First-principles data

HSE06-D3(BJ) on r²SCAN+rVV10 geometries run on bilayer of GaSe-type Ga2SeTe (Se-Ga-Ga-Te from the bottom) on ZrSe2 in AbC CbbC stacking, atomic planes listed from the bottom, A/B/C for anions, layers strained to share one in-plane unit cell (remark: not checked against measurements; sensitive to the layer spacing, which this method didn't relax) finished: energy relative to AbC AccA stacking = 122.23 meV per unit cell
r²SCAN+rVV10 run on antiparallel bilayer of GaSe-type AlSe on SnS2 with its upper layer shifted 5/6 of the cell's long diagonal from AbC CbbC stacking, bottom-to-top lettering, capital letters mark anions, one common strained lattice for all layers, AbC AccA registry at 1/3 (remark: not checked against measurements) finished: energy relative to AbC AccA stacking = 44.28 meV per unit cell, interlayer spacing between the facing atomic planes = 3.600 Å, electrostatic potential step (vacuum above minus below) = 33.4 mV
optB86b-vdW run on bilayer of GaSe-type GaInS2 (S-In-Ga-S from the bottom) on PtSe2 midway between AbC AccA and AbC BaaB stacking, atomic planes listed from the bottom, A/B/C for anions, layers strained to share one in-plane unit cell (remark: not checked against measurements; sensitive to the choice of valence shells) finished: energy relative to AbC AccA stacking = 19.18 meV per unit cell, interlayer spacing between the facing atomic planes = 3.091 Å